DFT results

clean monoclinic HfO<sub>2</sub>(001) surface, surface Hf atom (bonded to 6 O; 0.9 Å below the adsorbate-free surface's top heavy atom) beside reacted BF3 (split into BF2 (on Hf and O) and F (on Hf)), θ = 0.95 nm⁻²; PBEsol ΔSCF on r2SCAN+rVV10 geometries (remark: its lab check passed, but had no case like this; the surface is metastable, as it has a lower form; its calibration, in a metal, may not carry over; other products may be lower; less sure for a transition metal in a compound); BE(Hf 4f7/2) relative to E<sub>vac</sub> of the surface prior to adsorption (single-line experimental calibration): 21.91 eV